According to r2SCAN+U, orthorhombic Tl<sub>2</sub>TiO<sub>3</sub> (space group #62) has a modulus of elasticity in shear of 15 GPa and a modulus of elasticity in tension of 37 GPa.

According to DFT-r2SCAN, orthorhombic Ca<sub>3</sub>Ag<sub>2</sub>Ga<sub>9</sub> (space group #71) has a magnetic moment of 0.00 μB per atom.

At the an independent-particle absorption spectrum (r2SCAN+rVV10, shifted to HSE06's gap) level, MnIn2F6 (space group P-1) shows a photovoltaic efficiency limit for an absorber thickness of 30 nm of 0.022 %, a computed optical absorption edge minus bandgap of 0.27 eV, a refractive-index anisotropy at 589 nm of 0.178 and an index of refraction at 589 nm of 1.76.

At the DFT-r2SCAN level, the (105) surface of Ca5Ag2Bi (space group I4/mcm) shows a surface energy γ of 0.61 J m⁻².

At the DFT-r2SCAN level, Ca3Pd4Ge4 (space group Immm) shows a K<sub>0</sub> of 84 GPa.

According to DFT-r2SCAN, tetragonal Ti<sub>5</sub>Te<sub>4</sub> (space group #87) (spin-restricted) has a computed E<sub>g</sub> of 0.00 eV.

According to r2SCAN+U, monoclinic BaCuCdF<sub>7</sub> (space group #14) has a mean atomic volume of 13.8 Å3/atom.

At the r2SCAN+rVV10 level, rhombohedral Pd<sub>3</sub>Se<sub>2</sub> (space group #155) (wavelength: 550, thickness: 10) shows a CIE 1976 colour parameter b* of 7, a C* of 8, a flat-surface solar absorptance of 39 %, a visible light transmittance of a film 10 nm thick of 30 %, a bandwidth of hyperbolic dispersion of 0.00 eV and a difference in %R between polarizations (λ = 550 nm) of 1 points.

At the Boltzmann equation in r2SCAN+U level, mcbirneyite (Cu<sub>3</sub>V<sub>2</sub>O<sub>8</sub>) shows a wave-like tunneling fraction of the lattice thermal conductivity at 300 K from the Boltzmann transport equation with r2SCAN+U of 15.00 % and a r2SCAN+U average phonon linewidth-to-frequency ratio at 300 K of 3.9 %.

According to DD-r2SCANH with spin-orbit coupling, monoclinic TeSe<sub>4</sub> (space group #9) has a difference between the lowest direct and fundamental band gaps (E<sub>dir</sub> − E<sub>g</sub>) in DD-r2SCANH of 0.01 eV.

According to r2SCAN+U, Mg4VO5 (space group C2/m) has a minimum optical vibrational frequency of 230 cm⁻¹.

At the DFT-r2SCAN level, the (11-20) surface plane of rhombohedral Fe<sub>6</sub>CoGe (space group #166) shows an E<sub>vac</sub> − E<sub>F</sub> of 4.78 eV.

According to strained cells' stresses (r2SCAN), GeSiO4 (space group P3121) (temperature: 600, bands: hse06, carriers: electrons, doping: 19) has a P-wave modulus M as provided to AMSET of 86 GPa.

At the r2SCAN+rVV10 level, orthorhombic Y<sub>2</sub>Ti<sub>3</sub>O<sub>9</sub> (space group #62) shows an E<sub>f</sub> of -3.59 eV atom⁻¹.

At the r2SCAN+rVV10 level, 8H-SiC shows a computed Kane energy at the minimum direct band gap of 0.00 eV.

At the DFT-r2SCAN level, the (121) surface plane of orthorhombic Na<sub>5</sub>YO<sub>4</sub> (space group #71) shows a surface energy γ of 0.62 J m⁻².